Calculated properties

IrPt7 (space group Fm-3m), neutral Pt vacancy (next to 12 Pt), 32-atom cell, Pt-rich by r²SCAN (remark: doubtful) => formation energy E_f 0.36 eV
Zr3PtCu2Al3 (10-10) surface (space group P-62m, hexagonal), 11.4 Å thick film by r²SCAN => vacuum work function 3.27 eV